formula; method; distance to the nearest Ta atom (at the easiest hop's saddle) [Å]; height above the clean surface's outermost atom (at the easiest hop's saddle) [Å]; Bader charge (at the easiest hop's saddle) [e]; magnitude of its Hirshfeld spin moment (at the easiest hop's saddle) [μB]
a single Si adatom on Ta(110); r2SCAN+rVV10; 2.46; 1.79; -0.70; 0.00